Te2As2S [R-3m], isolated sheet, 3-layer
functional: PET-OMat-S+D3(BJ) (machine-learned potential)
energy of cleavage: 0.44 J/m^2

MgVCo2 intermetallic [P4/mmm]
functional: PET-OMat-S (machine-learned potential)
formation energy per atom: -0.10 eV/atom

molybdenum ditelluride [P-6m2], neutral molybdenum on the tellurium site (site 2 of 4), 48-atom host supercell
functional: LDA
remark: doubtful
net μ_spin per cell: 0.000 Bohr magnetons
maximum site-projected spin moment: 0.000 Bohr magnetons

Sc3Au2Cu intermetallic [P-3m1], hafnium atom occupying a scandium lattice site (next to 4 Au and 4 Cu), x_Hf = 16.7%
functional: HSE06
density of states within about 0.4 eV of the Fermi energy: 0.501 states/eV per atom